Ce2BiO2 (I4/mmm, no. 139), +3% biaxial strain in the (100) plane, other dimensions held by PET-OMat-S (machine-learned potential) → total energy per atom referenced to zero strain 17.09 meV/atom, mean in-plane stress σ∥ (positive = tensile) 3.717 GPa
SnSi4C5 (R3m, no. 160), +1.5% biaxial strain in the (0001) plane by LAK → hole effective mass (harmonic mean over directions) 0.636 mₑ, total energy per atom referenced to zero strain 7.793 meV/atom, mean in-plane stress σ∥ (positive = tensile) 7.219 GPa